Calculated properties

Within vdW-DF3-opt2, BaAg2Si [P63/mmc] (remark: doubtful: it includes the strain energy of another functional's geometry) is found to have a formation energy of -0.18 eV per atom.
Within LDA, NbP [Pnma] (remark: doubtful: it includes the strain energy of another functional's geometry) is found to have a formation energy of -0.83 eV per atom.
ordered CoS0.25Se0.75 [Pmn21] was studied in r2SCAN, where its formation energy equals -0.22 eV per atom.
InGaCl6 [C2] was studied in PBEsol (remark: doubtful: it includes the strain energy of another functional's geometry), where its formation energy equals -1.21 eV per atom.